Relaxed structures from a DFT study of SiHCl2 adsorbed on Co/Si-terminated CoSi(100) precovered with 0.6 iPr-dad per nm²

They can include metastable forms and reference structures, such as a clean host or a free molecule. Learned potentials proposed many of the starting structures, and made any amorphous part.

A slab (C8Cl2Co64H17N2Si65), relaxed in rev-vdW-DF2 with the first 64 atoms held:
158
Lattice="12.4992 0 0 0 12.4992 0 0 0 25" pbc="T T F"
Co 0 2.219 6
Co 6.25 2.219 6
Co 3.125 5.344 6
Co 9.374 5.344 6
Co 0 8.469 6
Co 6.25 8.469 6
Co 3.125 11.594 6
Co 9.374 11.594 6
Si 0.983 0 6.055
Si 7.232 0 6.055
Si 4.107 3.125 6.055
Si 10.357 3.125 6.055
Si 0.983 6.25 6.055
Si 7.232 6.25 6.055
Si 4.107 9.374 6.055
Si 10.357 9.374 6.055
Si 4.687 0.58 6.874
Si 10.937 0.58 6.874
Co 2.468 1.562 6.929
Co 8.718 1.562 6.929
Si 1.562 3.704 6.874
Si 7.812 3.704 6.874
Co 5.593 4.687 6.929
Co 11.842 4.687 6.929
Si 4.687 6.829 6.874
Si 10.937 6.829 6.874
Co 2.468 7.812 6.929
Co 8.718 7.812 6.929
Si 1.562 9.954 6.874
Si 7.812 9.954 6.874
Co 5.593 10.937 6.929
Co 11.842 10.937 6.929
Co 4.687 2.468 8.21
Co 10.937 2.468 8.21
Co 1.562 5.593 8.21
Co 7.812 5.593 8.21
Co 4.687 8.718 8.21
Co 10.937 8.718 8.21
Co 1.562 11.842 8.21
Co 7.812 11.842 8.21
Si 0.58 1.562 8.264
Si 6.829 1.562 8.264
Si 3.704 4.687 8.264
Si 9.954 4.687 8.264
Si 0.58 7.812 8.264
Si 6.829 7.812 8.264
Si 3.704 10.937 8.264
Si 9.954 10.937 8.264
Co 5.344 0 9.139
Co 11.594 0 9.139
Si 3.125 0.983 9.084
Si 9.374 0.983 9.084
Co 2.219 3.125 9.139
Co 8.469 3.125 9.139
Si 0 4.107 9.084
Si 6.25 4.107 9.084
Co 5.344 6.25 9.139
Co 11.594 6.25 9.139
Si 3.125 7.232 9.084
Si 9.374 7.232 9.084
Co 2.219 9.374 9.139
Co 8.469 9.374 9.139
Si 0 10.357 9.084
Si 6.25 10.357 9.084
Co 0.013 2.229 10.416
Co 6.248 2.203 10.412
Co 3.133 5.345 10.423
Co 9.385 5.336 10.433
Co 0.006 8.454 10.431
Co 6.268 8.485 10.437
Co 3.135 11.579 10.416
Si 0.985 0.002 10.482
Si 4.097 3.135 10.476
Si 10.356 3.122 10.493
Si 7.224 6.245 10.478
Si 0.988 6.251 10.494
Si 4.124 9.375 10.499
Si 10.361 9.373 10.49
Co 9.375 11.585 10.453
Si 7.237 12.482 10.518
Si 4.671 0.576 11.291
Si 10.973 0.577 11.275
Co 2.471 1.548 11.292
Si 1.561 3.705 11.303
Si 7.809 3.663 11.307
Co 5.591 4.665 11.302
Co 11.844 4.684 11.341
Si 4.694 6.823 11.305
Si 10.966 6.827 11.295
Co 2.502 7.789 11.308
Co 8.72 7.819 11.299
Si 1.57 9.937 11.289
Si 7.85 9.959 11.33
Co 11.866 10.894 11.303
Co 8.748 1.518 11.374
Co 5.644 10.924 11.388
Co 4.684 2.506 12.585
Co 10.985 2.483 12.612
Co 7.79 5.541 12.588
Co 1.6 5.619 12.621
Co 4.757 8.742 12.635
Co 1.623 11.876 12.59
Si 6.765 1.59 12.665
Co 11.034 8.732 12.684
Si 3.71 10.93 12.742
Si 9.936 4.569 12.81
Si 9.993 10.971 12.795
Co 7.84 11.857 12.783
Si 0.624 1.565 12.856
Si 3.725 4.688 12.856
Si 0.642 7.764 12.854
Si 6.861 7.765 12.859
Si 9.358 7.01 13.278
Co 2.201 3.098 13.411
Co 5.319 6.205 13.421
Co 2.226 9.33 13.398
Co 11.643 12.443 13.37
Si 9.61 0.931 13.533
Si 3.186 0.977 13.461
Co 8.323 3.014 13.533
Si 0.084 4.076 13.483
Si 6.252 4.066 13.497
Co 11.501 6.189 13.491
Si 3.217 7.206 13.482
Co 8.577 9.213 13.543
Si 6.383 10.199 13.543
Si 0.146 10.321 13.454
Co 5.307 12.488 13.473
Si 10.389 8.886 14.815
C 7.772 12.468 14.781
N 8.487 1.253 14.911
N 5.715 11.194 14.98
H 8.621 9.194 15.114
C 6.346 12.425 15.18
H 8.346 11.679 15.298
H 4.028 10.049 15.378
H 8.884 3.823 15.614
Cl 11.073 7.003 15.793
H 10.459 3.008 15.874
H 5.978 0.543 16.007
C 4.756 10.63 15.977
H 3.55 12.441 16.115
C 8.728 1.754 16.297
C 9.432 3.103 16.256
H 6.003 8.865 16.276
Cl 10.978 10.161 16.387
H 10.497 0.572 16.72
H 7.722 1.904 16.736
C 3.997 11.681 16.773
C 5.526 9.659 16.872
C 9.506 0.762 17.159
H 9.473 3.539 17.265
H 3.18 11.188 17.318
H 8.989 12.298 17.267
H 6.309 10.187 17.438
H 4.638 12.182 17.515
H 4.838 9.185 17.587
H 9.648 1.182 18.166

A slab (C8Cl2Co64H17N2Si65), relaxed in rev-vdW-DF2 with the first 64 atoms held:
158
Lattice="12.4992 0 0 0 12.4992 0 0 0 25" pbc="T T F"
Co 0 2.219 6
Co 6.25 2.219 6
Co 3.125 5.344 6
Co 9.374 5.344 6
Co 0 8.469 6
Co 6.25 8.469 6
Co 3.125 11.594 6
Co 9.374 11.594 6
Si 0.983 0 6.055
Si 7.232 0 6.055
Si 4.107 3.125 6.055
Si 10.357 3.125 6.055
Si 0.983 6.25 6.055
Si 7.232 6.25 6.055
Si 4.107 9.374 6.055
Si 10.357 9.374 6.055
Si 4.687 0.58 6.874
Si 10.937 0.58 6.874
Co 2.468 1.562 6.929
Co 8.718 1.562 6.929
Si 1.562 3.704 6.874
Si 7.812 3.704 6.874
Co 5.593 4.687 6.929
Co 11.842 4.687 6.929
Si 4.687 6.829 6.874
Si 10.937 6.829 6.874
Co 2.468 7.812 6.929
Co 8.718 7.812 6.929
Si 1.562 9.954 6.874
Si 7.812 9.954 6.874
Co 5.593 10.937 6.929
Co 11.842 10.937 6.929
Co 4.687 2.468 8.21
Co 10.937 2.468 8.21
Co 1.562 5.593 8.21
Co 7.812 5.593 8.21
Co 4.687 8.718 8.21
Co 10.937 8.718 8.21
Co 1.562 11.842 8.21
Co 7.812 11.842 8.21
Si 0.58 1.562 8.264
Si 6.829 1.562 8.264
Si 3.704 4.687 8.264
Si 9.954 4.687 8.264
Si 0.58 7.812 8.264
Si 6.829 7.812 8.264
Si 3.704 10.937 8.264
Si 9.954 10.937 8.264
Co 5.344 0 9.139
Co 11.594 0 9.139
Si 3.125 0.983 9.084
Si 9.374 0.983 9.084
Co 2.219 3.125 9.139
Co 8.469 3.125 9.139
Si 0 4.107 9.084
Si 6.25 4.107 9.084
Co 5.344 6.25 9.139
Co 11.594 6.25 9.139
Si 3.125 7.232 9.084
Si 9.374 7.232 9.084
Co 2.219 9.374 9.139
Co 8.469 9.374 9.139
Si 0 10.357 9.084
Si 6.25 10.357 9.084
Co 0.018 2.235 10.437
Co 6.256 2.204 10.431
Co 9.385 5.329 10.417
Co 6.263 8.479 10.415
Co 12.497 8.453 10.412
Co 3.135 11.585 10.433
Co 9.383 11.595 10.423
Si 7.238 0.001 10.494
Si 4.112 3.123 10.49
Si 10.374 3.126 10.499
Co 3.126 5.336 10.454
Si 0.988 6.232 10.518
Si 7.235 6.252 10.482
Si 4.106 9.372 10.492
Si 10.347 9.385 10.476
Si 0.974 12.495 10.478
Si 4.716 0.578 11.295
Si 10.943 0.574 11.305
Co 8.751 1.539 11.308
Co 2.47 1.569 11.299
Si 1.601 3.709 11.33
Si 7.819 3.688 11.29
Co 5.616 4.644 11.303
Si 4.723 6.827 11.275
Si 10.921 6.825 11.291
Co 8.721 7.797 11.292
Si 1.559 9.913 11.307
Si 7.811 9.955 11.303
Co 5.595 10.934 11.341
Co 11.841 10.915 11.301
Co 11.894 4.674 11.388
Co 2.498 7.767 11.374
Co 11.007 2.492 12.635
Co 7.873 5.626 12.59
Co 4.736 8.733 12.611
Co 10.933 8.755 12.585
Co 1.54 11.791 12.588
Co 7.85 11.868 12.621
Co 4.784 2.482 12.685
Si 9.96 4.681 12.742
Si 0.516 7.839 12.665
Si 3.744 4.721 12.796
Co 1.591 5.606 12.783
Si 3.686 10.819 12.809
Si 0.611 1.515 12.859
Si 6.892 1.515 12.854
Si 6.874 7.814 12.855
Si 9.975 10.937 12.856
Si 3.109 0.76 13.278
Co 8.475 3.081 13.398
Co 5.393 6.194 13.37
Co 8.451 9.347 13.411
Co 11.568 12.454 13.421
Si 9.466 0.956 13.482
Co 2.327 2.962 13.543
Si 0.134 3.948 13.544
Si 6.396 4.071 13.455
Co 11.557 6.237 13.474
Si 3.361 7.182 13.533
Si 9.436 7.226 13.461
Co 2.074 9.264 13.532
Si 0.003 10.316 13.497
Si 6.334 10.325 13.483
Co 5.252 12.438 13.491
Si 4.138 2.638 14.816
C 1.524 6.217 14.781
N 2.238 7.502 14.911
N 11.966 4.942 14.981
H 2.365 2.941 15.113
C 0.098 6.174 15.18
H 2.098 5.428 15.298
H 10.28 3.798 15.383
H 2.64 10.072 15.609
Cl 4.829 0.756 15.79
H 4.212 9.254 15.875
C 11.01 4.378 15.98
H 12.229 6.792 16.007
H 9.804 6.189 16.122
H 12.253 2.611 16.274
C 2.477 8.004 16.296
C 3.183 9.352 16.255
Cl 4.716 3.91 16.394
H 4.245 6.825 16.73
H 1.47 8.158 16.732
C 10.254 5.429 16.779
C 11.78 3.405 16.872
C 3.25 7.014 17.163
H 9.438 4.935 17.326
H 2.735 6.049 17.268
H 3.223 9.79 17.263
H 0.068 3.931 17.436
H 10.897 5.929 17.519
H 11.094 2.931 17.589
H 3.386 7.434 18.171

A slab (C8Cl2Co64H17N2Si65), relaxed in rev-vdW-DF2 with the first 64 atoms held:
158
Lattice="12.4992 0 0 0 12.4992 0 0 0 25" pbc="T T F"
Co 0 2.219 6
Co 6.25 2.219 6
Co 3.125 5.344 6
Co 9.374 5.344 6
Co 0 8.469 6
Co 6.25 8.469 6
Co 3.125 11.594 6
Co 9.374 11.594 6
Si 0.983 0 6.055
Si 7.232 0 6.055
Si 4.107 3.125 6.055
Si 10.357 3.125 6.055
Si 0.983 6.25 6.055
Si 7.232 6.25 6.055
Si 4.107 9.374 6.055
Si 10.357 9.374 6.055
Si 4.687 0.58 6.874
Si 10.937 0.58 6.874
Co 2.468 1.562 6.929
Co 8.718 1.562 6.929
Si 1.562 3.704 6.874
Si 7.812 3.704 6.874
Co 5.593 4.687 6.929
Co 11.842 4.687 6.929
Si 4.687 6.829 6.874
Si 10.937 6.829 6.874
Co 2.468 7.812 6.929
Co 8.718 7.812 6.929
Si 1.562 9.954 6.874
Si 7.812 9.954 6.874
Co 5.593 10.937 6.929
Co 11.842 10.937 6.929
Co 4.687 2.468 8.21
Co 10.937 2.468 8.21
Co 1.562 5.593 8.21
Co 7.812 5.593 8.21
Co 4.687 8.718 8.21
Co 10.937 8.718 8.21
Co 1.562 11.842 8.21
Co 7.812 11.842 8.21
Si 0.58 1.562 8.264
Si 6.829 1.562 8.264
Si 3.704 4.687 8.264
Si 9.954 4.687 8.264
Si 0.58 7.812 8.264
Si 6.829 7.812 8.264
Si 3.704 10.937 8.264
Si 9.954 10.937 8.264
Co 5.344 0 9.139
Co 11.594 0 9.139
Si 3.125 0.983 9.084
Si 9.374 0.983 9.084
Co 2.219 3.125 9.139
Co 8.469 3.125 9.139
Si 0 4.107 9.084
Si 6.25 4.107 9.084
Co 5.344 6.25 9.139
Co 11.594 6.25 9.139
Si 3.125 7.232 9.084
Si 9.374 7.232 9.084
Co 2.219 9.374 9.139
Co 8.469 9.374 9.139
Si 0 10.357 9.084
Si 6.25 10.357 9.084
Co 0.023 2.234 10.438
Co 6.257 2.214 10.424
Co 3.127 5.337 10.447
Co 9.384 5.338 10.421
Co 0.015 8.464 10.405
Co 6.269 8.47 10.418
Co 3.127 11.572 10.432
Co 9.38 11.597 10.41
Si 0.979 -0.001 10.498
Si 7.227 0.007 10.48
Si 4.102 3.114 10.501
Si 10.372 3.123 10.495
Si 0.989 6.226 10.518
Si 7.237 6.26 10.498
Si 4.109 9.363 10.493
Si 10.36 9.382 10.455
Si 4.681 0.557 11.302
Si 10.956 0.571 11.313
Co 2.477 1.519 11.314
Co 8.732 1.55 11.299
Si 1.588 3.695 11.321
Si 7.812 3.695 11.294
Co 5.614 4.649 11.303
Si 4.726 6.819 11.28
Si 10.926 6.825 11.286
Co 8.719 7.828 11.329
Si 1.577 9.929 11.316
Si 7.812 9.953 11.322
Co 5.605 10.907 11.312
Co 11.855 10.93 11.303
Co 11.876 4.674 11.389
Co 2.505 7.764 11.368
Co 10.963 8.751 12.547
Co 4.731 2.465 12.613
Co 10.979 2.455 12.622
Co 7.862 5.622 12.609
Co 4.755 8.739 12.612
Co 1.566 11.829 12.627
Co 7.843 11.89 12.59
Si 9.954 4.671 12.745
Si 0.535 7.839 12.663
Si 9.956 10.922 12.705
Co 1.593 5.616 12.765
Si 3.692 10.875 12.82
Si 0.592 1.475 12.949
Si 6.851 1.544 12.858
Si 3.768 4.659 12.858
Si 6.899 7.831 12.904
Co 2.227 3.047 13.398
Co 8.464 3.079 13.408
Co 5.403 6.192 13.372
Co 5.31 12.427 13.412
Si 3.2 0.913 13.47
Si 9.428 0.951 13.455
Si 0.101 3.939 13.529
Si 6.357 4.054 13.465
Co 11.556 6.246 13.467
Si 3.366 7.167 13.504
Si 9.453 7.234 13.476
Co 2.12 9.273 13.516
Co 8.512 9.367 13.527
Si 0.047 10.289 13.491
Si 6.35 10.336 13.469
Co 11.51 12.323 13.57
C 1.537 6.18 14.768
N 2.283 7.436 14.913
N 11.951 4.955 14.974
C 0.11 6.169 15.17
H 2.082 5.365 15.284
H 10.222 3.872 15.38
Si 10.893 11.693 15.609
H 2.577 9.954 15.715
Cl 9.266 10.1 15.687
H 4.23 9.26 15.828
C 10.981 4.417 15.975
H 12.262 6.805 15.992
H 12.165 2.604 16.236
H 9.85 6.277 16.154
C 2.633 7.857 16.302
C 3.228 9.258 16.281
H 4.521 6.79 16.42
H 10.204 0.098 16.592
C 11.721 3.404 16.849
C 10.277 5.489 16.794
H 1.676 7.894 16.855
Cl 12.295 10.744 16.904
C 3.578 6.865 16.985
H 3.144 5.858 17.068
H 9.449 5.023 17.348
H 3.307 9.655 17.304
H 0.026 3.896 17.42
H 10.948 5.957 17.531
H 11.022 2.941 17.56
H 3.812 7.213 18.002

A slab (C8Cl2Co64H17N2Si65), relaxed in rev-vdW-DF2 with the first 64 atoms held:
158
Lattice="12.4992 0 0 0 12.4992 0 0 0 25" pbc="T T F"
Co 0 2.219 6
Co 6.25 2.219 6
Co 3.125 5.344 6
Co 9.374 5.344 6
Co 0 8.469 6
Co 6.25 8.469 6
Co 3.125 11.594 6
Co 9.374 11.594 6
Si 0.983 0 6.055
Si 7.232 0 6.055
Si 4.107 3.125 6.055
Si 10.357 3.125 6.055
Si 0.983 6.25 6.055
Si 7.232 6.25 6.055
Si 4.107 9.374 6.055
Si 10.357 9.374 6.055
Si 4.687 0.58 6.874
Si 10.937 0.58 6.874
Co 2.468 1.562 6.929
Co 8.718 1.562 6.929
Si 1.562 3.704 6.874
Si 7.812 3.704 6.874
Co 5.593 4.687 6.929
Co 11.842 4.687 6.929
Si 4.687 6.829 6.874
Si 10.937 6.829 6.874
Co 2.468 7.812 6.929
Co 8.718 7.812 6.929
Si 1.562 9.954 6.874
Si 7.812 9.954 6.874
Co 5.593 10.937 6.929
Co 11.842 10.937 6.929
Co 4.687 2.468 8.21
Co 10.937 2.468 8.21
Co 1.562 5.593 8.21
Co 7.812 5.593 8.21
Co 4.687 8.718 8.21
Co 10.937 8.718 8.21
Co 1.562 11.842 8.21
Co 7.812 11.842 8.21
Si 0.58 1.562 8.264
Si 6.829 1.562 8.264
Si 3.704 4.687 8.264
Si 9.954 4.687 8.264
Si 0.58 7.812 8.264
Si 6.829 7.812 8.264
Si 3.704 10.937 8.264
Si 9.954 10.937 8.264
Co 5.344 0 9.139
Co 11.594 0 9.139
Si 3.125 0.983 9.084
Si 9.374 0.983 9.084
Co 2.219 3.125 9.139
Co 8.469 3.125 9.139
Si 0 4.107 9.084
Si 6.25 4.107 9.084
Co 5.344 6.25 9.139
Co 11.594 6.25 9.139
Si 3.125 7.232 9.084
Si 9.374 7.232 9.084
Co 2.219 9.374 9.139
Co 8.469 9.374 9.139
Si 0 10.357 9.084
Si 6.25 10.357 9.084
Co 0.006 2.228 10.429
Co 6.256 2.209 10.438
Co 3.138 5.331 10.422
Co 9.399 5.341 10.421
Co 0.016 8.45 10.416
Co 6.261 8.478 10.427
Co 3.141 11.601 10.434
Co 9.384 11.585 10.426
Si 0.974 0 10.485
Si 4.113 3.127 10.491
Si 10.364 3.126 10.503
Si 0.987 6.245 10.479
Si 7.243 6.246 10.478
Si 4.108 9.388 10.496
Si 10.353 9.372 10.474
Si 7.239 12.493 10.496
Si 4.716 0.588 11.307
Si 10.943 0.568 11.304
Co 8.747 1.532 11.31
Co 2.465 1.568 11.309
Si 1.571 3.69 11.317
Si 7.831 3.69 11.295
Co 5.621 4.659 11.313
Si 4.691 6.833 11.282
Si 10.961 6.812 11.297
Co 2.489 7.777 11.301
Co 8.726 7.793 11.341
Si 1.562 9.925 11.29
Si 7.826 9.945 11.329
Co 5.598 10.942 11.349
Co 11.843 10.906 11.299
Co 11.846 4.699 11.364
Co 10.994 2.483 12.64
Co 1.592 5.587 12.592
Co 7.89 5.618 12.591
Co 4.719 8.746 12.62
Co 10.935 8.696 12.557
Co 1.557 11.81 12.591
Co 7.85 11.85 12.629
Co 4.774 2.51 12.692
Si 6.825 7.822 12.742
Si 6.889 1.52 12.841
Si 3.706 4.734 12.763
Si 0.577 7.775 12.793
Si 9.966 10.89 12.84
Si 0.6 1.529 12.873
Si 10.005 4.66 12.853
Si 3.724 10.873 12.866
Si 3.119 0.801 13.31
Co 8.473 3.072 13.404
Si 6.394 4.085 13.448
Co 5.34 6.211 13.376
Co 2.174 9.289 13.409
Co 11.566 12.426 13.405
Si 9.465 0.933 13.474
Co 2.303 2.995 13.543
Si 0.096 4.048 13.488
Si 9.461 7.114 13.487
Si 3.215 7.189 13.465
Co 8.44 9.317 13.544
Si 0.043 10.265 13.451
Si 6.322 10.344 13.515
Co 5.272 12.484 13.508
Co 11.601 6.202 13.626
Si 4.118 2.762 14.827
H 2.378 2.986 15.125
N 8.906 7.841 15.061
H 7.011 6.967 15.154
H 1.155 5.82 15.401
N 11.859 6.871 15.375
C 9.94 8.392 15.838
Cl 4.853 0.958 15.858
C 7.775 7.284 15.892
H 8.654 5.292 15.951
C 11.225 7.897 15.986
C 0.504 6.29 16.153
Cl 4.648 4.166 16.32
H 1.625 8.165 16.252
H 6.903 9.247 16.253
H 11.905 4.446 16.519
H 9.652 9.208 16.505
C 8.249 6.046 16.645
C 7.147 8.327 16.807
H 11.784 8.412 16.774
C 1.366 7.312 16.9
C 12.48 5.196 17.083
H 7.403 5.592 17.182
H 2.303 6.816 17.193
H 6.211 7.92 17.218
H 9.03 6.304 17.377
H 0.822 4.689 17.58
H 7.8 8.583 17.654
H 0.895 7.691 17.819
H 11.823 5.624 17.858
